Task: estimate the LDA result for Ge4SSe3 [Pm, monoclinic].
Answer: energy of formation -0.3 eV/atom

Task: estimate the PBEsol result for In4SbAs3 [I-42m].
Answer: energy of formation 0.0 eV/atom